First-principles data

[r²SCAN+rVV10] (2×1)-reconstructed Si(100) surface with each dimer atom capped by a single H, etch step (*Si)2SiBr2 → the surface without it + SiBr2(g) (SiBr2 leaving; once the site has reacted with 1 HBr), computational cell spanning 1.18 nm² in the surface plane (remark: this method missed its lab check on barriers; a lower path may exist; the products lie above the transition state; the saddle covers only part of the step): reaction barrier = 2.34 eV, maximum energy increase from any state to any later state along the reaction path, counting desorption = 3.39 eV
[r²SCAN+rVV10] bare Pt(111), reaction TiCl4 → TiCl3* + Cl* (dissociative adsorption), 1.07 nm² cell (remark: this method missed its lab check on barriers; its electronic state is in doubt): Ea (relative to the adsorbed state) = 0.32 eV, apparent activation energy (TS relative to the separated reactants) = -1.58 eV, backward reaction barrier = 0.29 eV, overall kinetic barrier (largest cumulative energy climb between any state and a later one) = 0.32 eV
[ωB97M-V//r²SCAN+rVV10] α-cristobalite SiO2(101) with 4.9 single silanols per nm², reaction O-Fe(C5H5)* + H2S → O-Fe(SH)* + CpH (co-reactant's ligand exchange; following O-H* + FeCp2 → O-Fe(C5H5)* + CpH; the grafted Fe is bonded to one O and one OH of the surface), 1.63 nm² cell (remark: r2SCAN+rVV10 missed its lab check on barriers): Ea (relative to the adsorbed state) = 0.83 eV, apparent activation energy (TS relative to the separated reactants) = 0.30 eV, Eb,rev referenced to the adsorbed products = 0.84 eV, energetic span δE, max(Ej − Ei) with state j after state i, desorption included = 0.83 eV
[RPBE//r²SCAN+rVV10] hydroxylated wurtzite ZnO(101̄0) with 3.0 terminal OH, 3.0 bridging OH and 3.0 H₂O per nm², reaction O-H* + SiH3(NiPr2) → O-SiH3* + HNiPr2 (first ligand exchange), cell cross-section 1.34 nm² parallel to the surface (remark: r2SCAN+rVV10 missed its lab check on barriers; a higher saddle may lie on the way; a lower path may exist; the saddle covers only a later part of the step; the saddle may be that of another motion): forward barrier, highest climb from a minimum to a saddle point = 0.48 eV, apparent activation energy (TS relative to the separated reactants) = 0.86 eV
[RPBE//r²SCAN+rVV10] LaF3(0001), ligand transfer F* + AlCl(CH3)2 → CH3* + AlFCl(CH3), which hands CH3 to a top La atom (originally bonded to 9 F; already with 1 CH3 in place of as many F), 1.33 nm² cell (remark: r2SCAN+rVV10 missed its lab check on barriers; a higher saddle may lie on the way; a lower path may exist): activation energy Ea, referenced to the adsorbed state = 2.14 eV, energy of the transition state relative to the isolated reactants = 1.61 eV, reverse barrier height referenced to the adsorbed products = 0.66 eV
[RPBE//r²SCAN+rVV10] clean (110) face of GaSb, reaction Ga(CH3)3(g) → Ga(CH3)2* + CH3* (dissociative adsorption; Ga(CH3)2 goes to the Sb atom and CH3 to the Ga atom) at two bonded surface atoms (bare Ga and bare Sb), cell cross-section 1.58 nm² parallel to the surface (remark: r2SCAN+rVV10 missed its lab check on barriers): Ea (relative to the adsorbed state) = 0.30 eV, apparent activation energy (TS relative to the separated reactants) = 0.49 eV, backward reaction barrier = 0.53 eV, overall kinetic barrier (largest cumulative energy climb between any state and a later one) = 0.49 eV
[RPBE//r²SCAN+rVV10] bare (110)-oriented rutile SnO₂ surface, etch step *OH + *OH → *O + H2O(g) (H2O forming from OH and a neighbouring OH; once the site has reacted with 2 HCl), computational cell spanning 1.29 nm² in the surface plane (remark: not checked against measurements; sensitive to the slab's thickness; the initial surface may have a lower form): reaction barrier = 2.07 eV, reverse activation barrier with respect to the adsorbed final state = 0.70 eV
[RPBE//r²SCAN+rVV10] H-passivated Ge(001)-(2×1), reaction H* + H* → H2(g) (recombinative desorption) at neighbouring atoms of two dimers in one row (Ge-H and Sn-H), cell cross-section 2.56 nm² parallel to the surface (remark: r2SCAN+rVV10 missed its lab check on barriers): activation energy Ea = 1.15 eV, Eb,rev referenced to the adsorbed products = 0.46 eV